Calculated properties

HSE06 gives a Ge-for-Te substitution (GeTe) in Cd1 Mg3 Te4 (space group #215) (ordered alloy) a Ge–Mg nearest-neighbour bond length for charge -2 of 2.52 Å and a germanium displacement from the lattice site in the -2 charge state of 0.26 Å.